Simulation summary

- fluorinated (-111) facet of m-HfO2 (θ_F = 18.3 nm⁻²), C atom (bonded to 3 H and N; one of 6 alike) of intact adsorbed SiH(NMe2)3, adsorption density 0.76 nm⁻²: HSE06 ΔSCF on r²SCAN+rVV10 geometries (remark: its lab check passed, but had no case like this; the surface is metastable, as it has a lower form; a bond of the surface opens) BE(C 1s) relative to E_vac of the surface prior to adsorption (single-line experimental calibration) 293.17 eV
- clean Mo(110), C atom (bonded to 3 H and Si) of intact adsorbed SiMeCl3, adsorption density 0.89 nm⁻²: RPBE ΔSCF on r²SCAN+rVV10 geometries (remark: its lab check passed, but had no case like this; at best metastable, as a reacted form is lower) binding energy of the C 1s photoemission line (zero at the Fermi level, calibrated using one measured line) 284.99 eV